formula & symmetry & theory & bulk modulus B [GPa] \\
\hline
RuV & P4/nmm, tetragonal & DFT (r2SCAN) & 245 \\
CdCu$_{4}$P$_{16}$Zn & P$\bar{1}$, triclinic & r2SCAN+rVV10 & 84 \\